Simulation summary

| crystal | space group | system | functional | remark | result |
|---|---|---|---|---|---|
| a-GaZnO (Ga:Zn = 1:1) | - | Ga atom (bonded to 5 O; 3.79 Å from the defect) at an O vacancy with one H 4.0 Å away (charge -1; as H on metal; the missing O was bonded to 2 Ga and 2 Zn; the metals nearest to the vacant site are Ga at 1.3 Å, Zn at 1.8 Å, Zn at 2.1 Å, Zn at 3.2 Å and Zn at 3.4 Å) | HSE06 on r2SCAN geometries | such values missed their lab check; a learned potential made the glass; metals trap two of the electrons | ⁷¹Ga QCC (C_Q) 21.7 MHz |
| bare monoclinic-phase HfO₂ (001) substrate | - | surface Hf atom (bonded to 4 O, and to N of the adsorbate; 0.8 Å below the adsorbate-free surface's top heavy atom) beside reacted SiMe3(NHSiMe3) (split into C3H10NSi (on Hf) and C3H9Si (on O)), coverage 0.95 × 10¹⁴ cm⁻² | PBEsol ΔSCF on r2SCAN+rVV10 geometries | its lab check passed, but had no case like this; the surface is metastable, as it has a lower form; its calibration, in a metal, may not carry over; other products may be lower; less sure for a transition metal in a compound | EB(Hf 4f7/2) (adsorbate-free surface E_vac = 0, calibrated to one experimental line) 21.74 eV |
| zinc selenide | - | P_Se, spin magnetic moments of 1 and 0 μB in charge states 0 and -1, respectively | DFT (r2SCAN) | depends on the cell's size; such energies were too low in their lab check | vertical PL energy, conduction band electron captured by the defect at q = 0 1.59 eV; vertical optical ionization energy, electron to the conduction band, initial charge state -1 1.79 eV; vertical emission energy for radiative hole capture at charge state -1 0.09 eV; vertical optical ionization energy, hole to the valence band, initial charge state 0 0.29 eV |
| monoclinic ZrO2 | P21/c | Nb on Zr's site next to interstitial H, charge -1, spin 1/2, about C1 symmetry, nucleus: O with 3 Zr at 2.13 to 2.23 Å and 1 Nb at 2.24 Å, 2.24 Å from the atom with the most spin | hybrid DFT (HSE06) | - | isotropic ¹⁷O hyperfine constant A_iso 0.72 MHz; ¹⁷O dipolar hyperfine coupling T (A∥ = a_iso + 2T) -3.07 MHz; oxygen-17 quadrupole coupling constant (QCC) -1.17 MHz; electric field gradient asymmetry parameter 0.30; spin density integrated over the atom's Voronoi cell 0.026 electrons; p-orbital spin population in the atom's PAW sphere 0.004 electrons |
| amorphous mixed oxide of indium, gallium and zinc in the atomic proportions 3:2:1 | - | O atom (of a hydroxyl; neighbours Ga at 1.96 Å (which has 5 O), Ga at 1.98 Å (3 O), In at 2.42 Å (5 O); H at 1.019 Å; 1.02 Å from the defect) at interstitial H (charge -1; as a hydroxyl; nearest metals Ga at 2.3 Å, In at 2.5 Å, Ga at 2.5 Å, In at 2.6 Å and In at 2.9 Å) | HSE06 ΔSCF on r2SCAN geometries | a learned potential made the glass; metals trap two of the electrons, and in HSE06 such forms are almost never as stable as charge +1; includes a lasting rearrangement of the glass; without the cell's charged background, about 0.2 eV higher per unit of positive charge | O 1s chemical shift in binding energy, referenced to the average of all O sites in the defect-free film 1.32 eV |
| oxygen vacancy near the interface between nitrided SiO₂ and the polar faces of 4H-SiC | - | nitrided SiO₂/4H-SiC(0001̄) interface 2 (C face), 5.4 Å into the a-SiO₂, site coordinated by 2 Si | hybrid DFT (HSE06) | one site in one model; the carrier is trapped on other atoms nearby; its rebonding leaves an atom further out short of a bond; not converged with the cell's size; this method missed its lab check | +2/+1 CTL referenced to the 4H-SiC VBM 0.21 eV; +2/+1 transition level below the CBM of 4H-SiC 2.93 eV; (+2/+1) charge transition level above the a-SiO₂ VBM 2.53 eV; trap depth below the conduction band of amorphous SiO₂, +2/+1 transition 4.95 eV |
| a-InZnO (In:Zn = 5:1) | - | O atom (bonded to 3 In and 1 Zn at 2.11 to 2.19 Å), defect-free, melt-quenched sample 6 | LAK on r2SCAN geometries | such values missed their lab check; a learned potential made the glass | C_Q(¹⁷O) 1.22 MHz |
| SiH2I adsorbed on Si-terminated MnP-type RhSi(011) (axes b < a < c) precovered with 4.4 PF3 per nm² | - | lateral cell area: 1.58 nm² | RPBE//rev-vdW-DF2 | the same calculation in rev-vdW-DF2 missed its lab check on clean surfaces | formation energy taking SiH₄(g), HI(g) and H₂(g) as reference states 0.25 eV; adsorption energy difference from the bare surface (positive if weaker) 1.70 eV |
| amorphous SiO2 with 2.1 OSiMe3 and 2.1 OH per nm² | - | etch step (*O)3Si(OH) + HCl(g) → (*O)3SiCl + H2O(g) (HCl replacing OH), at the Si that starts bonded to O at 1.60, O at 1.61, O at 1.62 and O at 1.65 Å, whose 1.62 Å bond breaks, 1.45 nm² cell | transition-state theory on r2SCAN+rVV10 | this method missed its lab check on barriers; one patch of a glass that a learned potential made; one site of one small amorphous model | log10 of the forward rate per vacant site (s⁻¹) from the gas at a reactant partial pressure of 1 Torr and 25 °C -16.4; log10 of the forward rate per vacant site (s⁻¹) from the gas at a reactant partial pressure of 1 Torr and 250 °C -8.4; log10 of the forward rate per vacant site (s⁻¹) from the gas at a reactant partial pressure of 1 Torr and 600 °C -4.1; base-10 logarithm of the first-order rate constant in s⁻¹ for reaction of the adsorbed reactant at 25 °C -11.5; base-10 logarithm of the first-order rate constant in s⁻¹ for reaction of the adsorbed reactant at 250 °C -1.4; base-10 logarithm of the first-order rate constant in s⁻¹ for reaction of the adsorbed reactant at 600 °C 4.0 |
| conversion of adsorbed Rh(acac)3 into adsorbed Rh(acac)2 plus adsorbed acac on Rh(111) covered beforehand with 5.7 CO per nm² | - | 1.57 nm² cell, acac: acetylacetonate | optB88-vdW//rev-vdW-DF2 | the same calculation in rev-vdW-DF2 missed its lab check on clean surfaces' barriers; the saddle has no imaginary mode on a rigid slab; any barrier to entering the layer is left out; DFT didn't follow the whole path | transition-state level on the energy profile, with the gas-phase reactant as zero -1.33 eV |
| gas-phase oxidative addition Ir(EtCp)(CO) + CH3CH2I → Ir(C2H5)(EtCp)I(CO) | - | - | r2SCAN-D4//ωB97X-D3(BJ) | the same calculation in ωB97M-V missed its lab check on transition metals' reaction enthalpies; strong spin-orbit coupling is left out | ΔrH(298 K) -260.6 kJ/mol |
| tetragonal ordered Mg₀.₅Zn₀.₅Se | P4̄m2 | Be_Zn, atomically ordered alloy | r2SCAN+rVV10 | - | Bader charge on Be for defect charge state q = 0 1.65 e |
| magnesium oxide | - | Nb_Mg, charge +3, atom: O with 1 Nb at 1.99 Å and 5 Mg at 2.18 to 2.29 Å, 2.0 Å from the defect | r2SCAN ΔSCF | such values missed their lab check | ΔEB(O 1s) relative to the perfect crystal 2.26 eV; initial-state component of the oxygen 1s XPS chemical shift, referenced to the defect-free host 2.83 eV; final-state contribution to the O 1s core-level shift relative to the perfect crystal -0.57 eV |
| a parallel bilayer of GeI2 in AbC BcA stacking | - | sites lettered from the bottom, anions in capitals | optB86b-vdW | not checked against measurements; sensitive to the choice of valence shells | total energy referenced to the AbC AbC stacking order 4.52 meV per unit cell; interlayer gap Δz between the interfacial atomic planes 3.408 Å |
| HfZrO4 | Pc | W on Hf's site next to interstitial H, polar orthorhombic phase, Hf and Zr in alternate (001) planes, charge -1, C1 symmetry, local vibrational mode: the highest of 3, mainly a stretch of W-H | HSE06 at r2SCAN's lattice | - | vibrational frequency in the harmonic approximation 1907 cm⁻¹ |
| elementary step SiH₃Cl* → SiH₃* + Cl* on the Co/Si-terminated CoSi(100) surface precovered by 2.6 acac nm⁻² | - | 1.56 nm² cell, acac: acetylacetonate | RPBE//rev-vdW-DF2 | the barrier may be too high, as the path starts above the reactants' lowest state; the clean surface's cell may differ in width | difference in gas-referenced transition-state energy between the covered and clean surfaces (covered − clean) 1.66 eV |
| β-Si3N4(0001) with 6.0 OH and 6.0 NH per nm², after replacing 6.0 OH per nm² by Br | - | removal of one surface atom as SiBr4(g), 1.50 nm² cell | r2SCAN+rVV10 | not checked against measurements; an upper bound; the starting surface has a lower form | E_rem, lowest value among the sites found, any ligands sourced from the surface 8.33 eV |
| the gas-phase dissociation Y(NHMe)3 → Y(NHMe)2 + NHMe | - | - | B2GP-PLYP-D3(BJ)//ωB97X-D3(BJ) | not checked against measurements | bond dissociation energy (BDE) at 0 K 3.78 eV |
| α-alumina | R3̄c | C_O, spin magnetic moments of 2 and 1 μB in charge states 0 and -1, respectively | DFT (r2SCAN) | such energies were too low in their lab check | vertical PL energy, conduction band electron captured by the defect at q = 0 2.73 eV; vertical optical ionization energy, electron to the conduction band, initial charge state -1 5.50 eV; vertical emission energy for radiative hole capture at charge state -1 1.66 eV; vertical optical ionization energy, hole to the valence band, initial charge state 0 4.42 eV |
| clean ruthenium (101̄0) surface | - | ordered monolayer of the carboxylic acid C9H18O2 (R-COOH → RCOO* + ½ H2, R = octyl), Γ = 3.49 molecules nm⁻², 2/cell | BEEF-vdW on rev-vdW-DF2 geometries | this kind of calculation missed its lab check; such changes were mostly too negative | work function change upon coating -1.06 eV |
| hexagonal Ti₂AlC | P6₃/mmc | Fe diffusing by the vacancy mechanism, substituting for Al, as a complex with a vacant Al site | PBEsol on r2SCAN geometries | not checked against measurements; activation energies built on it missed their lab check | migration energy in the (001) plane 0.89 eV; highest saddle-point energy for solute jumps, relative to the most stable solute–vacancy pair 0.44 eV |
| SiH₂I adsorbed on (112)-oriented, Si-terminated tetragonal WSi₂ after prior adsorption of 18.5 W atoms/nm² | - | lateral cell area: 1.24 nm² | optB88-vdW//rev-vdW-DF2 | the same calculation in rev-vdW-DF2 missed its lab check on clean surfaces; an adsorbed state may be short-lived; the layer is metastable | formation energy taking SiH₄(g), HI(g) and H₂(g) as reference states -3.87 eV |
| the reaction MoOCl4* → MoCl4* + O* on Mo(321) precovered with 7.2 Cl per nm² | - | 1.11 nm² cell | RPBE//rev-vdW-DF2 | the layer rearranges into a higher form than its reference, and a lower one may exist; the clean surface's value is doubtful; further bonds break past the saddle | difference in gas-referenced transition-state energy between the covered and clean surfaces (covered − clean) 5.36 eV |
| C₂H₆ on Ir(100) | - | - | rev-vdW-DF2 | this method missed its lab check on binding energies | harmonic free energy of adsorption at 10 Pa and 200 °C 0.65 eV; harmonic free energy of adsorption at 10 Pa and 300 °C 0.84 eV; harmonic free energy of adsorption at 10 Pa and 400 °C 1.03 eV |